## RbAsO2 (space group I-4)
r2SCAN results
frequency shift per unit pressure of the highest Gamma-point phonon: 6.76 cm⁻¹ per GPa
mode Grüneisen parameter of the highest-frequency zone-center phonon: 0.19
pressure derivative of the highest Raman-active phonon frequency: 6.76 cm⁻¹ per GPa
lowest Grüneisen coefficient of Brillouin-zone-centre vibrations with frequencies exceeding 50 cm⁻¹: 0.07
bulk modulus under hydrostatic pressure: 24 GPa
highest Γ-point phonon frequency without LO–TO splitting: 823 1/cm

## RbScP2O7 (space group R3m)
PBEsol results
frequency shift per unit pressure of the highest Gamma-point phonon: 8.50 cm⁻¹ per GPa
mode Grüneisen parameter of the highest-frequency zone-center phonon: 0.84
pressure derivative of the highest Raman-active phonon frequency: 8.50 cm⁻¹ per GPa
lowest Grüneisen coefficient of Brillouin-zone-centre vibrations with frequencies exceeding 50 cm⁻¹: -5.51
bulk modulus under hydrostatic pressure: 108 GPa
highest Γ-point phonon frequency without LO–TO splitting: 1095 1/cm

## CaPbO3 (space group Cmcm)
r2SCAN results
frequency shift per unit pressure of the highest Gamma-point phonon: 6.87 cm⁻¹ per GPa
mode Grüneisen parameter of the highest-frequency zone-center phonon: 1.39
pressure derivative of the highest Raman-active phonon frequency: 6.87 cm⁻¹ per GPa
lowest Grüneisen coefficient of Brillouin-zone-centre vibrations with frequencies exceeding 50 cm⁻¹: 0.60
bulk modulus under hydrostatic pressure: 122 GPa
highest Γ-point phonon frequency without LO–TO splitting: 603 1/cm

## Li6PbSi (space group P4/mmm)
r2SCAN results
frequency shift per unit pressure of the highest Gamma-point phonon: 13.09 cm⁻¹ per GPa
mode Grüneisen parameter of the highest-frequency zone-center phonon: 0.99
pressure derivative of the highest Raman-active phonon frequency: 13.62 cm⁻¹ per GPa
lowest Grüneisen coefficient of Brillouin-zone-centre vibrations with frequencies exceeding 50 cm⁻¹: 0.99
bulk modulus under hydrostatic pressure: 32 GPa

## NaLaO2 (space group Fd-3m)
r2SCAN results
frequency shift per unit pressure of the highest Gamma-point phonon: 4.31 cm⁻¹ per GPa
mode Grüneisen parameter of the highest-frequency zone-center phonon: 0.65
pressure derivative of the highest Raman-active phonon frequency: 4.31 cm⁻¹ per GPa
lowest Grüneisen coefficient of Brillouin-zone-centre vibrations with frequencies exceeding 50 cm⁻¹: 0.12
bulk modulus under hydrostatic pressure: 71 GPa
highest Γ-point phonon frequency without LO–TO splitting: 468 1/cm

## Li3Tl (space group Fm-3m)
r2SCAN results
frequency shift per unit pressure of the highest Gamma-point phonon: 14.93 cm⁻¹ per GPa
mode Grüneisen parameter of the highest-frequency zone-center phonon: 1.07
pressure derivative of the highest Raman-active phonon frequency: 16.40 cm⁻¹ per GPa
lowest Grüneisen coefficient of Brillouin-zone-centre vibrations with frequencies exceeding 50 cm⁻¹: 1.07
bulk modulus under hydrostatic pressure: 25 GPa

## BeAuScS3 (space group P3m1)
r2SCAN results
frequency shift per unit pressure of the highest Gamma-point phonon: 7.34 cm⁻¹ per GPa
mode Grüneisen parameter of the highest-frequency zone-center phonon: 0.90
pressure derivative of the highest Raman-active phonon frequency: 7.34 cm⁻¹ per GPa
lowest Grüneisen coefficient of Brillouin-zone-centre vibrations with frequencies exceeding 50 cm⁻¹: -0.62
bulk modulus under hydrostatic pressure: 73 GPa
highest Γ-point phonon frequency without LO–TO splitting: 592 1/cm

## MoGaB (space group Cmcm)
r2SCAN results
frequency shift per unit pressure of the highest Gamma-point phonon: 3.32 cm⁻¹ per GPa
mode Grüneisen parameter of the highest-frequency zone-center phonon: 0.96
pressure derivative of the highest Raman-active phonon frequency: 3.32 cm⁻¹ per GPa
lowest Grüneisen coefficient of Brillouin-zone-centre vibrations with frequencies exceeding 50 cm⁻¹: 0.96
bulk modulus under hydrostatic pressure: 224 GPa
highest Γ-point phonon frequency without LO–TO splitting: 774 1/cm